Simulation summary

* N on O's site near the interface of amorphous HfO2 on amorphous InGaZn4O7, 6.5 Å into the amorphous InGaZn4O7 from interface 2, at a site bonded to 1 Ga + 1 In + 2 Zn: HSE06 (remark: one site in one model; a metastable level; this method missed its lab check; includes rebonding) vertical defect level above the valence band edge of amorphous InGaZn₄O₇, charge state 0 to -1 2.79 eV, reorganization energy in the final charge state, q = 0 → -1 1.37 eV, vertical defect level above the valence band edge of amorphous InGaZn₄O₇, charge state -1 to 0 0.43 eV, reorganization energy in the final charge state, q = -1 → 0 0.98 eV, configuration-coordinate difference ΔQ between the 0 and -1 charge states 9.4 amu^½ Å